Calculated properties

adsorbate-free Si(111) 2×2 reconstruction with adatoms and rest atoms, etch step CCl4(g) → CCl3 (on 1 Si) + Cl (on 1 Si) (CCl4 breaking its C-Cl bond), periodic surface cell, 1.54 nm² in area | RPBE//r2SCAN+rVV10 (remark: not checked against measurements) | adsorption energy of the reactant in the initial state, negative when bound 0.21 eV | ΔE$_{rxn}$ (separated reactants → product) -2.79 eV
am-SiO$_{2}$ with 4.1 F per nm² of surface, etch step (*O)2SiF2 + CF3(g) → (*O)SiF2• + *OCF3 (CF3• breaking the Si-O back bond, from the O side; once the site has reacted with 1 HF), Si site, starting bonds (Å): F 1.56, F 1.57, O 1.60, O 1.60, cell 1.45 nm² | r2SCAN+rVV10 (remark: one patch of a glass that a learned potential made; one site of one small amorphous model; the surface is metastable, as it has a lower form) | ZPVE correction to the activation barrier from the adsorbed state -0.06 eV
Zn$_{2}$SnO$_{4}$ (P$_{4122}$) with In replacing 6.25% of the Zn atoms, i.e. 1.5×10²¹ In atoms per cm³, dopants: neutral and periodic, site neighbors: 6 O, lattice: undoped r2SCAN, site symmetry: 2, SOC: off | TASK on r2SCAN geometries (remark: not checked against measurements; another form is close in energy, and other methods may prefer it) | Fermi energy above the conduction band edge for jellium doping of the pure host to the same electron density 1.301 eV
wurtzite GaN (P6$_{3}$mc), fluorine–zinc complex (F$_\text{N}$–Zn$_\text{Ga}$), most stable configuration of each charge state | DFT-HSE06 (remark: not checked against measurements) | lowest eigenvalue of the elastic dipole tensor in charge state -1, with the Fermi level at the VBM (positive for lattice expansion) 0.3 eV | intermediate principal value of the elastic dipole tensor (positive = expansive) for charge state -1, Fermi level at the VBM 9.1 eV | largest elastic dipole eigenvalue at charge -1, Fermi energy at the valence-band maximum (positive if the lattice expands) 15.1 eV
bare hexagonal La2O3(0001), reaction La* + TiF4(g) → [1 Ti in La's place, with 1 F adsorbed]* + LaF3(g) at a top La atom (originally bonded to 6 O), 1.20 nm² cell | r2SCAN+rVV10 (remark: not checked against measurements) | reaction energy of the conversion 0.24 eV
monoclinic HfO2 (P21/c), Ba on Hf's site next to a vacancy of O, on the O site with 3 Hf neighbours at a mean 2.08 Å, net spin 1 μB at charge -1 and 0 μB at charge -2 | DD-r2SCAN (remark: the host also self-traps holes; such values missed their lab check) | 0 K emission peak width (FWHM) for capture of a VBM hole by the -2 charge state 0.48 eV
NiSi$_{2}$ (Fm$\bar{3}$m), CaF2-type, under pure shear stress on (001) along [110] | RPBE (remark: the same calculation in r2SCAN missed its lab check; in r2SCAN an instability sets in before the peak; the crystal gives way abruptly) | τ$_{ideal}$ (true shear stress, first peak) 16.3 GPa
Si-doped Σ13 (510)[001] symmetric tilt grain boundary in fcc Al, solute on the Al site 1.1 Å away from the interface plane, boundary area of 1.22 nm² per solute atom | DFT-r2SCAN (remark: this method missed its lab check) | segregation energy from substitutional solution in bulk aluminum (negative when the solute is bound) -0.29 eV
ordered Mg$_{0.75}$Cd$_{0.25}$Te (P$\bar{4}$3m), silicon-for-cadmium substitution, ordered structure, atoms exchanged with the bulk elements | rev-vdW-DF2 with HSE06 band edges (remark: not checked against measurements) | defect formation energy E^f for a mid-gap Fermi level 2.19 eV | thermodynamically stable charge state at E$_{F}$ = E$_{VBM}$ + E$_{g}$/2 0.00 e
amorphous ternary oxide containing gallium and zinc in a mole ratio of 1 to 1, Zn atom (neighbours O at 1.86, 1.92, 2.05 and 2.28 Å; nearest metal Ga at 2.73 Å; 1.53 Å from the defect) at an O vacancy (charge +2; the missing O was bonded to 2 Ga and 1 Zn; nearest metals Zn at 1.5 Å, Ga at 2.1 Å, Ga at 2.9 Å, Zn at 3.1 Å and Ga at 3.3 Å) | r2SCAN ΔSCF (remark: not checked against measurements; a learned potential made the glass; includes a lasting rearrangement of the glass; without the cell's charged background, about 0.2 eV higher per unit of positive charge) | ΔBE(Zn 2p) relative to the Zn mean in the defect-free film 0.56 eV
bixbyite Y$_{2}$O$_{3}$, nitrogen–nitrogen complex (N$_\text{O}$–N$_\text{O}$), charge +1, spin 1/2, about C2 symmetry, nucleus: O with 4 Y at 2.24 to 2.33 Å, 2.97 Å from the atom with the most spin, mean of 2 alike | DFT-HSE06 | isotropic ¹⁷O hyperfine constant A$_{iso}$ 0.57 MHz | anisotropic ¹⁷O hyperfine coupling constant b (A∥ = a + 2b) -0.12 MHz | nuclear quadrupole coupling constant of ¹⁷O -1.11 MHz | EFG asymmetry parameter η 0.41 | integrated spin magnetization in the atom's Voronoi volume -0.001 electrons | p-projected spin magnetization within the atom's PAW sphere -0.001 electrons
rutile GeO$_{2}$ (P4$_{2}$/mnm), tungsten-for-germanium substitution, defect charge +1, spin magnetic moment 1 μ$_{B}$ | r2SCAN + T-matrix (remark: not checked against measurements; the defect's scattering is probably a little low; a charged defect's resonance can depend on the cell's size; leaves out scattering by the defect's spin or reorientation) | frequency of the lowest phonon-scattering resonance, sharp or broad, determined from scattering phase shifts 3.7 THz
Ta(110) with its terrace covered by 0.8 F per nm², etch step *TaF + *F → TaF2(g) (the Ta is an adatom, and takes F from the terrace), periodic surface cell, 1.23 nm² in area | r2SCAN+rVV10 | ΔE$_{ZPE}$ for the activation barrier 0.00 eV
In-Ga-Zn oxide (amorphous, 1:3:6 metal atomic ratio), O atom (bonded to 3 In and 1 Zn at 2.12 to 2.41 Å), quenched structure 6, no defects | HSE06 on r2SCAN geometries (remark: such values missed their lab check; a learned potential made the glass; the sign means little, as η is near 1) | ¹⁷O C_Q 4.28 MHz
N interstitial at the metastable configuration of the coincidence-lattice interface between Al-terminated θ-CuAl$_{2}$(001) and Ta-terminated WC-type TaN(0001), interfacial solute density of one atom per 1.08 nm², 3:15 surface cells in coincidence at 15°, TaN side strained by 0.1% and -3.7% | DFT-PBEsol (remark: the same calculation in r2SCAN missed its lab check; an idealized interface, with no sites tried inside the TaN; the clean interface may be only metastable; it's nearly two separate defects in one place; may depend strongly on the coverage; the conductor would break within itself first; the fracture surfaces are metastable) | Rice-Wang change in work of separation per solute atom, solute on the CuAl$_{2}$ fracture surface (negative if embrittling) 0.38 eV
F-43m AlP containing 3.8×10²⁰ cm⁻³ of Se_P defects (1.56% of P sites), without spin-orbit coupling, periodic arrangement of neutral dopant atoms, undoped bulk r2SCAN cell dimensions | LAK on r2SCAN geometries (remark: the same calculation in HSE06 missed its lab check) | rigid-band conductivity effective mass of the pure host at the same free-electron density 0.419 m0 | unscreened plasmon energy of the undoped host at matched electron density in the rigid-band approximation (RBA) 1.12 eV
the reactant complex of the gas-phase protolysis Al(CH3CH(CH3)O)(CH3)2 + N2H4 → Al(CH3CH(CH3)O)(NH2NH)(CH3) + CH4, singlet | ωB97X-D3(BJ) | aluminum–carbon distance for the bond that the reaction cleaves 1.97 Å | bond order (Mayer) of the Al–C bond broken on going from reactants to products 1.09 | hydrogen–nitrogen distance for the bond that the reaction cleaves 1.02 Å | bond order (Mayer) of the H–N bond broken on going from reactants to products 0.94 | d(Al–N) for the bond formed by the reaction 2.08 Å | Mayer bond order (MBO) of the Al–N bond created during the reaction 0.54
β-Si$_{3}$N$_{4}$(0001) surface terminated with 6.0 NH$_{2}$ and 6.0 NH per nm², band of the rock of NH2 bonded to Si (2 modes per cell) at the reacting site after the step N-H* + SiPh(OMe)3 → N-SiPh(OMe)2* + MeOH, computational cell 1.5 nm² in area | r2SCAN+rVV10 (remark: such values missed their lab check in r2SCAN+rVV10; the product may have lower forms) | intensity-weighted mean harmonic frequency 917 cm⁻¹ | harmonic frequency with H replaced by D 718 cm⁻¹
CH$_{3}$CH(CH$_{3}$)OH adsorbed on CO-precovered Ru(0001) with 9.8 CO per nm², slab area 1.02 × 10⁻¹⁴ cm² per cell | optB88-vdW//rev-vdW-DF2 (remark: the same calculation in rev-vdW-DF2 missed its lab check on clean surfaces) | adsorption energy, with more negative values meaning stronger binding -1.17 eV | change in adsorption energy relative to the clean surface (positive = weaker binding) -0.21 eV
Si vacancy near the interface of nitrided SiO$_{2}$ on the polar faces of 4H-SiC, 3.8 Å into the 4H-SiC from interface 2, the C face, (000-1), of 4H-SiC against nitrided SiO2, at a site bonded to 4 C | DFT-r2SCAN (remark: one site in one model; a metastable level in HSE06; the defect moves or rebonds away from this site; the same calculation in HSE06 missed its lab check) | thermodynamic transition level ε(0/-1) relative to the 4H-SiC valence band maximum 1.13 eV
Ba-doped m-HfO$_{2}$ (P21/c), 6.25 cat% Ba, with 3.12% compensating O vacancies, ε$_{xx}$ = ε$_{yy}$ = 0% referred to the polar phase's (111) plane, this phase's own lowest-energy orientation, one SQS realization, Hf$_{30}$Ba$_{2}$O$_{62}$ | r2SCAN+rVV10 (remark: not checked against measurements; the monoclinic phase is strongly distorted) | tr(ε^S)/3 (static, relative) 30.7 | ε$_{r}$,⊥ (static, clamped), long axis ~55° and twofold axis ~55° to the film's normal, normal within its acute angle 21.1 | direction-averaged optical permittivity 4.51 | minimum principal value of the static relative permittivity tensor at fixed strain 17.1 | middle principal static relative permittivity at fixed strain 24.8 | ε$_{max}$^S (static, largest principal value) 50.1
reaction Ni(CH2CHCH2)2(g) → Ni(s) + 2 C2H2(g) + 2 CH3(g) | CCSD(T) with measured sublimation enthalpies | heat of reaction at 298 K (ΔH) 5.97 eV
SiH2I adsorbed on Co/Si-terminated CoSi(100) precovered with 1.9 (EtCp) per nm², 1.56 nm² cell | optB88-vdW//rev-vdW-DF2 (remark: the same calculation in rev-vdW-DF2 missed its lab check on clean surfaces) | formation energy relative to SiH$_{4}$(g), HI(g) and H$_{2}$(g) -2.67 eV
InAlP2 (P-4m2), Na on Al's site | DFT-r2SCAN (remark: this charge state isn't settled) | nearest-neighbour Na–Al distance, charge state +4 2.65 Å | distance of the Na atom from the lattice site, charge +4 2.64 Å | nearest-neighbour Na–P distance, charge state -1 2.64 Å | distance of the Na atom from the lattice site, charge -1 0.22 Å | nearest-neighbour Na–P distance, charge state -2 2.61 Å | distance of the Na atom from the lattice site, charge -2 0.03 Å
MgZnO2 (Pmc21) with Ce on 12.5% of the Zn sites (2.6×10²¹ cm⁻³), ordered alloy, periodic array of neutral dopants, at the undoped r2SCAN lattice, no spin-orbit coupling | LAK on r2SCAN geometries (remark: not checked against measurements) | mean energy of the minority-spin Ce f level in the conduction band (above the valence band edge) 6.39 eV | bottom of the minority-spin Ce f level in the conduction band (above the valence band edge) 5.20 eV | top of the minority-spin Ce f level in the conduction band (above the valence band edge) 8.58 eV | filling of the minority-spin Ce f level in the conduction band 0.0 % | share on Ce of the minority-spin Ce f level in the conduction band 75 %
excess Ni atom in non-crystalline GeSe, for q = 0, averaged over cells with only the lowest-energy site of each counted | r2SCAN+rVV10 on r2SCAN geometries (remark: not checked against measurements; a learned potential made the glass) | dissolution energy relative to bulk Ni -0.39 eV | E$_{sol}$ (ref. free Ni atom) -5.23 eV
Al(iPr-amd)(C$_{2}$H$_{5}$)$_{2}$* → Al(C$_{2}$H$_{5}$)$_{2}$* + iPr-amd* on Al-terminated NiAl(100), iPr-amd: N,N'-diisopropylacetamidinate | RPBE//rev-vdW-DF2 | energy of the activated complex relative to the reactant in the gas phase 0.86 eV
pseudomorphic Al0.25Ga0.75As on GaAs(001), Al atom (bonded to 1 Ga at 2.41 Å and 3 As at 2.46 Å; bonded to the added Ga; 3.5 Å into the Al0.25Ga0.75As from the interface) at Ga on As's site (charge -1; spin moment 1 μB; 4.9 Å into the Al0.25Ga0.75As from the interface) in a stack | PBEsol ΔSCF on HSE06 geometries (remark: atoms' shifts narrowly missed their lab check; one small model of the interface; the alloy is an ordered stand-in; the mean of any spin-split line; not converged with the cell's size; the frozen core made Al's shifts 12% off in test molecules) | Al 2p BE shift vs. the same atom without the defect -0.91 eV
first activated complex formed as H$_{3}$PO$_{4}$ splits the gallium–phosphorus bond of Ga(OH)$_{2}$(H$_{2}$O)-PH$_{2}$ (a cluster mimicking GaP) in aqueous solution, 4 further explicit waters, etchant at 1 mol/L, a path on which the metal first binds the new group; at this point: Ga-O forms | B3LYP-D4/C-PCM | d(Ga–P) for the bond to the leaving group 2.318 Å | unsigned wavenumber of the imaginary mode 89 cm⁻¹ | forming Ga–O bond distance 2.596 Å | angle between the incoming and leaving groups at the reaction center 85 deg
reaction SiCH3* → CH3* + Si* on Sc/Si-terminated ScSi(010) (axes c < a < b) | RPBE//rev-vdW-DF2 | energy barrier for the surface reaction from the adsorbed initial state 0.48 eV
InGaZnO$_{4}$ in the amorphous state, Ga atom (neighbours O at 1.88, 1.93, 1.93 and 1.94 Å; H at 1.68 Å; nearest metal Ga at 3.05 Å; 1.68 Å from the defect) at an O vacancy holding one H (charge -1; as H on metal; the missing O was bonded to 1 In, 2 Ga and 1 Zn; nearest metals Zn at 1.9 Å, Ga at 1.9 Å, In at 2.5 Å, Ga at 2.9 Å and Ga at 3.1 Å) | HSE06 ΔSCF on r2SCAN geometries (remark: not checked against measurements; a learned potential made the glass; it may ionize in a larger cell; metals trap two of the electrons, and in HSE06 such forms are almost never as stable as charge +1; includes a lasting rearrangement of the glass; without the cell's charged background, about 0.2 eV higher per unit of positive charge) | ΔBE(Ga 2p) relative to the Ga mean in the defect-free film 0.11 eV
the aqueous cleavage of the Si-C bond of Si(OH)3-CH2F (a cluster model of a low-k film, as made or after a plasma) by HF2⁻, 3 further explicit waters, etchant at 1 mol/L, associative path | DLPNO-CCSD(T)/CBS//B3LYP-D4 plus ωB97M-V/SMD solvation (remark: this method missed its lab check) | reactant-complex free energy at 25 °C, referenced to the free reactants 10.9 kJ mol⁻¹ | relative Gibbs energy of TS1 (Si-F bond forming and H transfer, 25 °C, separated reactants taken as zero) 38.5 kJ mol⁻¹ | relative Gibbs energy of the intermediate adduct (25 °C, separated reactants taken as zero) 28.6 kJ mol⁻¹ | G(TS2) − ΣG(isolated reactants) for Si–C bond breaking with H transfer at 25 °C 135.0 kJ mol⁻¹ | Gibbs energy ΔG of the post-reactive complex relative to the reactants at infinite separation (25 °C) -115.8 kJ mol⁻¹